DFT results

Compound, Case, Functional, Remark, Transition-state energy (relative to the separated reactants) [eV], Activation barrier (from the adsorbed state) [eV]
clean W(110), "reaction [C5H14NSi]* + AlCl3 → Cl* + [C5H14NSi]AlCl2* at a full inhibitor layer of (dimethylamino)trimethylsilane (bound by SiMe3(NMe2) → SiC5H14N* + ½ H2; 2.0 per nm²), lateral cell area: 1.48 nm²", r²SCAN+rVV10, "not checked against measurements; a higher saddle may lie on the way; from a constrained structure, not a true saddle", 0.29, 1.69